Calculated properties

Q: What does HSE06 give for Fe2TcCl8 (C2/m)?
A: The largest absolute integrated magnetization in any Fe atomic sphere is 3.47 Bohr magnetons and the largest absolute integrated magnetization in any Tc atomic sphere is 2.08 Bohr magnetons.

Q: What does r²SCAN give for GaIr2Y2 (C2/c)?
A: The atomic volume is 20 Å³ per atom.

Task: estimate the r2SCAN shifted to the HSE06 gap result for P2PuRbS7 (P21/c).
Answer: direct absorption onset at α = 1 μm⁻¹ 3.19 eV, theoretical E_onset − E_g 0.02 eV, direct absorption onset at α = 10 μm⁻¹ 4.96 eV, absorption coefficient at 589 nm from direct transitions 0.00 per μm and theoretical maximum power conversion efficiency of a 0.5 μm thick solar cell from direct absorption 1.9 %

Q: What does r2SCAN+U give for MgNiGe2O6 (C2/c)?
A: The second-order elastic constant C46 is -4.4 GPa.

Q: What does r²SCAN give for AlLaRh (Pnma)?
A: The enthalpy of formation is -0.9 eV atom⁻¹.

Task: estimate the r2SCAN+U result for BaNp2O6Sr (Cmmm).
Answer: enthalpy of formation -3.4 eV atom⁻¹

Q: What does r²SCAN give for Ga3La2SiZn4 (P-4m2)?
A: The DOS at E_F is 0.30 per eV per atom.

Task: estimate the r2SCAN+U result for CsNiO8Se2 (R-3).
Answer: oxygen 2p occupation number per atom 4.9 and normalized first moment of the occupied O 2p projected density of states about the VBM -2.36 eV

Q: What does r²SCAN give for Co2Ga2HfIr2Mn (P-4m2)?
A: The enthalpy of formation is -0.6 eV atom⁻¹.

Task: estimate the r²SCAN result for Ag2Ca5Ge (I4/mcm).
Answer: G-modulus 16.9 GPa, tensile modulus 43.8 GPa, Poisson ratio 0.29, mass density 3.55 g/cc, inverse volume compressibility 34.9 GPa and universal elastic anisotropy (A_U) 1.0

Q: What does r²SCAN give for BF5Li2 (I41/amd)?
A: The ratio of bulk modulus to shear modulus is 1.77, the longitudinal elastic wave velocity (v_l) is 6.07 km/s, the shear sound velocity is 3.45 km/s, the average acoustic velocity is 3.83 km/s, the Debye temperature T_D is 531 K and the minimum lattice thermal conductivity κ_min is 1.6 W/m·K.

Q: What does r2SCAN+rVV10 give for Cs3PaSe4 (Cmmm)?
A: The energy separation between the two highest valence bands is 0.36 eV.

Task: estimate the r²SCAN result for CuMn2Ti3 (P4/mmm).
Answer: Mn local moment 2.65 Bohr magnetons and Cu local moment -0.04 Bohr magnetons

Q: What does r²SCAN give for GaInLa2Pd4 (P-3m1)?
A: The ε_1 at 633 nm is -4.4 and the absorptive part ε_2 of the complex permittivity for 633 nm light is 8.3.

Q: What does r2SCAN+rVV10 give for Br6HgNpPb (P-31c)?
A: The lead 6s occupation number per atom is 2.0, the normalized first moment of the occupied Pb 6s projected density of states about the VBM is -7.59 eV, the lead 6p occupation number per atom is 1.3, the mercury 5d occupation number per atom is 10, the normalized first moment of the occupied Hg 5d projected density of states about the VBM is -4.53 eV and the neptunium 6d occupation number per atom is 2.1.

Task: estimate the r2SCAN+rVV10 result for C8H7IO4 (Fdd2).
Answer: iodine 5p occupation number per atom 4.9 and normalized first moment of the occupied I 5p projected density of states about the VBM -1.50 eV

Q: What does r²SCAN give for Pt3Tc (I4/mmm)?
A: The bare plasma frequency ω_pl is 3.59 eV, the root-mean-square Fermi velocity is 3.61 ×10⁵ m/s, the electrical resistivity times electron MFP is 14.9 ×10⁻¹⁶ Ω m², the lowest plasma frequency ω_p is 2.75 eV, the ħω_p (max) is 3.94 eV and the ρ_0λ along the best axis is 12.5 ×10⁻¹⁶ Ω m².

Task: estimate the r2SCAN shifted to the HSE06 gap result for LaNbO4 (I41/a).
Answer: index of refraction at 589 nm for light polarized perpendicular to the c-axis 2.12 and c-axis refractive index at 589 nm 2.06
Experiment gives LaNbO4 (fergusonite, C2/c) a refractive index of 2.077 (single crystal, least principal value).

Q: What does r²SCAN give for Cu5InSc12 (Immm)?
A: The enthalpy of formation is -0.2 eV atom⁻¹.

Q: What does r²SCAN give for Rh3TaTi4 (P4/mmm)?
A: The mean atoms-in-molecules (AIM) basin volume for Ti is 10.1 Å³, the mean atoms-in-molecules (AIM) basin volume for Ta is 21.7 Å³ and the mean atoms-in-molecules (AIM) basin volume for Rh is 20.3 Å³.

Q: What does r2SCAN+U+rVV10 give for Ni(NH3)2Cl2 (C2/m)?
A: The atomic volume is 10 Å³ per atom.

Task: estimate the r²SCAN result for AlHf3Mn2 (P4/mmm).
Answer: spectral reflectance R(λ) at 450 nm 55 %, spectral reflectance R(λ) at 550 nm 57 %, spectral reflectance R(λ) at 633 nm 53 % and spectral reflectance R(λ) at 650 nm 52 %

Q: What does r²SCAN give for HoCrB4 (Pbam)?
A: The G-modulus is 216 GPa, the tensile modulus is 482 GPa, the Poisson ratio is 0.12, the mass density is 7.42 g/cc, the inverse volume compressibility is 208 GPa and the universal elastic anisotropy (A_U) is 0.06.

Task: estimate the r2SCAN+rVV10 shifted to the HSE06 gap result for Na3TcCl7 (Cm).
Answer: refractive index (589 nm, 24° from c) 1.81, n_b(589 nm) 1.83 and refractive index at 589 nm for light polarized at 29° to a 1.83